Simulation summary

At the DFT (r2SCAN) level, the (110) face of BaSrMgIrO$_6$ (space group F$\bar{4}$3m, #216) shows a surface energy γ of 1.22 J/m2. According to DFT (r2SCAN), the (102) face of HoScHg (space group Pnma, #62) has a surface energy γ of 1.37 J/m2. According to DFT (r2SCAN), the (101) surface of L10 MnGa (space group P4/mmm) has a surface energy γ of 1.14 J/m2. At the DFT-LDA level, the (10$\bar{1}$0) face of HgInPb$_3$Bi (space group P$\bar{6}$, #174) shows a surface energy γ of 0.47 J/m2. According to r2SCAN+rVV10, the (010) surface of AuSi2P3 (space group Cc) has a surface energy γ of 0.85 J/m2. At the DFT (r2SCAN) level, the (0001) face of PbSb2O6-type SrSb$_2$O$_6$ shows a surface energy γ of 0.92 J/m2. At the DFT (r2SCAN) level, the (110) face of TaNb$_6$Al (space group I4/mmm, #139) shows a surface energy γ of 2.28 J/m2. According to DFT (r2SCAN), the (010) face of SrCo$_2$Al$_9$ (space group Cmc2$_1$, #36) (non-spin-polarized) has a surface energy γ of 0.73 J/m2. At the DFT (r2SCAN) level, the (31$\bar{1}$) face of U$_2$Fe$_2$C$_3$ (space group C2/m, #12) shows a surface energy γ of 1.40 J/m2. At the DFT (r2SCAN) level, the (110) face of MgCoRhS$_4$ (space group Imma, #74) (non-spin-polarized) (remark: may be polar) shows a surface energy γ of 0.97 J/m2. According to DFT (r2SCAN), the (10$\bar{1}$1) face of AlB2-type LuB$_2$ has a surface energy γ of 2.19 J/m2. According to DFT (r2SCAN), the (112) face of Mg$_4$Hg$_2$Si (space group P4/mmm, #123) has a surface energy γ of 0.68 J/m2.